{"compound": "orthorhombic Mo3WCr2Pd2N2", "space_group": "Fmmm, orthorhombic", "method": "r²SCAN", "remark": "doubtful", "mean separation ⟨d⟩ between tungsten and its 2 closest neighbors [Å]": 2.032}